Calculated properties

compound  system  functional  remark  result
Mo(111) with adsorbed MoBr3  -  rev-vdW-DF2  this method missed its lab check; some starts fell apart, so it may be short-lived  binding energy to the surface (negative if bound) -7.55 eV; formation energy w.r.t. Mo(s) + HBr(g) + H2(g) -6.67 eV
Si2H6 adsorption complex on OH-covered amorphous InGaZnO4, with 6.9 OH groups/nm²  molecular adsorption, coverage 0.86 nm⁻²  HSE06-D3//r²SCAN+rVV10  not checked against measurements; one small patch, and a learned potential made the glass; the surface is metastable, as it has a lower form; at best metastable, as a reacted form is lower in r2SCAN+rVV10  ΔE_ads (negative means binding) -0.63 eV
SiHMe(OEt)2 adsorbed on hydroxylated α-Al2O3(0001), with 15.3 bridging OH per nm²  molecular adsorption, coverage 0.73 nm⁻²  r²SCAN+rVV10  not checked against measurements  ΔE_ads (negative means binding) -1.06 eV
HBr adsorbed on fluorinated β-Ga2O3(010) with 2.9 terminal and 8.7 bridging F per nm²  molecular adsorption, coverage 0.73 nm⁻²  r²SCAN+rVV10  not checked against measurements; the surface is metastable, as it has a lower form; at best metastable, as a reacted form is lower in r2SCAN+rVV10  ΔE_ads (negative means binding) -0.74 eV
B2H6 on the bare nickel (111) surface  molecular adsorption, coverage 1.20 nm⁻²  RPBE  the same calculation in r2SCAN+rVV10 missed its lab check; at best metastable, as a reacted form is lower in r2SCAN+rVV10  ΔE_ads (negative means binding) -0.19 eV
CH2 on clean Si(100)-p(2×2) with buckled dimers  molecular adsorption, coverage 0.85 nm⁻²  rev-vdW-DF2//r²SCAN+rVV10  the same calculation in r2SCAN+rVV10 missed its lab check  ΔE_ads (negative means binding) -4.87 eV
SiH2I2 on β-Si3N4(0001) (6.0 F/nm², 6.0 NH/nm²)  molecular adsorption, coverage 0.67 nm⁻²  rev-vdW-DF2//r²SCAN+rVV10  not checked against measurements  ΔE_ads (negative means binding) -0.39 eV
SiH2I2 adsorbed on Si-terminated C49-TiSi2(021) (axes a < c < b)  -  optB88-vdW//rev-vdW-DF2  the same calculation in rev-vdW-DF2 missed its lab check  binding energy to the surface (negative if bound) -0.59 eV; E_f [HI(g)/SiH4(g)/H2(g) reference] -1.96 eV
BuNH2 adsorbed on bare TiN(100)  molecular adsorption, coverage 0.86 nm⁻²  vdW-DF2  the same calculation in r2SCAN+rVV10 missed its lab check  ΔE_ads (negative means binding) -1.07 eV
Si(OMe)4 adsorbed on α-cristobalite SiO2(101) with 4.9 single silanols per nm²  coverage 0.61 per nm², intact  r²SCAN+rVV10  this method missed its lab check  ΔE_ads (negative means binding) -1.02 eV
RuO4 on the unpassivated (111) face of bixbyite-phase In2O3  molecular adsorption, coverage 0.56 nm⁻²  r²SCAN+rVV10  not checked against measurements; the gap nearly closes, so it's sensitive to the cell and method  ΔE_ads (negative means binding) -1.19 eV
SiHCl3 adsorbed on H-terminated Ge(100)-(2×1) with one H per dimer atom  molecular adsorption, coverage 0.78 nm⁻²  r²SCAN+rVV10  not checked against measurements  ΔE_ads (negative means binding) -0.32 eV